Calculated properties

crystal  system  functional  remark  mean energy of the lowest Ti d level in the conduction band (above the valence band edge) [eV]  bottom of the lowest Ti d level in the conduction band (above the valence band edge) [eV]  top of the lowest Ti d level in the conduction band (above the valence band edge) [eV]  filling of the lowest Ti d level in the conduction band [%]  share on Ti of the lowest Ti d level in the conduction band [%]
InGaZnO₄ (R3m) with [Ti_In] = 4.9×10²⁰ cm⁻³ (4% of all In sites)  crystal with Ga and Zn in separate layers, periodic array of neutral dopants, at the undoped r2SCAN lattice, no spin-orbit coupling  r²SCAN  not checked against measurements  2.80  2.72  2.84  0.0  81